DFT results

Formula & System & Theory & Remark & Morse-corrected vibrational frequency [1/cm] \\
\hline
α-cristobalite SiO2(101) surface with 4.9 single silanol groups per nm² & band of the O-H stretch of hydrogen-bonded OH bonded to Si (one mode per cell) at the reacting site before the step O-HfCl2(OH)* + H2O → O-HfCl(OH)2* + HCl (earlier: HfCl4 binds at O-H and loses Cl as HCl, then H2O replaces the grafted group's Cl with OH, releasing HCl), simulation cell of 1.6 nm² & r²SCAN+rVV10 & such values missed their lab check in r2SCAN+rVV10; rough for a hydrogen-bonded group & 3148 \\
hydroxylated α-Al2O3(1-102), with 4.1 terminal OH and 4.1 bridging OH per nm² & band of the O-H stretch of hydrogen-bonded OH bonded to three Al (the highest in wavenumber of 3 such; one mode per cell) at the reacting site after the step O-H* + SiMe3(NMe2) → O-SiMe3* + HNMe2, 1.2 nm² cell & r²SCAN+rVV10 & such values missed their lab check in r2SCAN+rVV10; the product may have lower forms; rough for a hydrogen-bonded group & 2686 \\